Q: What does DFT-HSE06 give for a sheet of WCrO6?
A: The computed band gap is 2.1 eV.

Q: What does HSEsol give for Sr2GaSiP (space group P21/m)?
A: The computed band gap is 0.4 eV.

Q: What does HSEsol give for BeHg3S4 (space group P-43m)?
A: The computed band gap is 1.4 eV.

Task: estimate the DFT-HSE06 result for Mo3RhPt2 (space group P3m1).
Answer: computed band gap 0.0 eV

Q: What does M08-SO give for Mg2HgCdTe4 (space group P3m1)?
A: The computed band gap is 2.8 eV.

Q: What does DFT-PBEsol give for Hf3Co2Li3 (space group P-62m)?
A: The computed band gap is 0.0 eV.

Task: estimate the HSE12 result for CaHfN2O8 (space group P-3).
Answer: computed band gap 5.9 eV

Q: What does HSEsol give for Bi2RuAlO6 (space group R-3) (+1.5% biaxial strain in the (0001) plane, other dimensions held)?
A: The computed band gap is 0.0 eV.

Task: estimate the BLYP result for Cr2NbVO8 (space group Pmmm) (using the Ti2NbVO8 cell parameters).
Answer: computed band gap 0.0 eV

Task: estimate the DFT-HSE06 result for Ni2In3 (space group P-3m1) (uniaxial [0001] strain of +2.4%, laterally clamped).
Answer: computed band gap 0.0 eV

Q: What does DFT-HSE06 give for CdGeO2 (space group Cm) (remark: doubtful: the cells may differ in a second way, such as a distortion that only some of them made, so their differences needn't come from the stated change)?
A: The computed band gap is 2.2 eV.

Q: What does DFT-HSE06 give for CrCu7 (space group Fm-3m)?
A: The computed band gap is 0.0 eV.

Task: estimate the sX-LDA result for Cs2NiBrCl5 (space group I4mm) ((001) plane strained biaxially by +1.2%).
Answer: computed band gap 1.4 eV

Task: estimate the DFT-PBEsol result for delafossite LaCuO2 (space group R-3m) ((10-10) plane strained biaxially by +0.8%).
Answer: computed band gap 2.4 eV

Task: estimate the DFT-r2SCAN result for IrCuN4 (space group Cmmm).
Answer: computed band gap 0.0 eV

Task: estimate the DFT (LDA) result for ordered Mg0.125Zn0.875S (space group I-42m).
Answer: computed band gap 2.3 eV

Task: estimate the DFT-r2SCAN result for In2GaAl2BAs6 (space group P1) (Cm ordering, 30% unlike pairs).
Answer: computed band gap 0.4 eV

Q: What does DFT-HSE06 give for Lu2FeGaC (space group P4/mmm)?
A: The computed band gap is 0.0 eV.

Task: estimate the M11 result for Pb3ZnSSe3 (space group Amm2) (at 0.5 GPa).
Answer: computed band gap 5.2 eV

Task: estimate the DFT-r2SCAN result for In3GaP2As2 (space group Amm2).
Answer: computed band gap 0.4 eV

Q: What does SG4 give for CaLaN (space group P4/nmm) (using the BaLaN cell parameters)?
A: The computed band gap is 0.0 eV.

Task: estimate the r2SCAN+D3(BJ) result for C8H6Se2 (space group P2_1/c) (using the C8H6S2 cell parameters).
Answer: computed band gap 2.4 eV

Q: What does DFT-HSE06 give for AcAuTeO6 (space group P312) (remark: doubtful: a missing or small moment may come from starting with too little spin, or none)?
A: The computed band gap is 0.0 eV.

Q: What does optPBE-vdW give for CdHg3STe3 (space group Amm2)?
A: The computed band gap is 0.0 eV.